First-principles data

At the r²SCANh level, CuBe3S4 (space group P-4m2) shows a total magnetic moment per atom of 0.0 μ_B/atom.

According to r²SCAN, TlSe-type KInS2 (space group I4/mcm) has a total magnetic moment per atom of 0.0 μ_B/atom.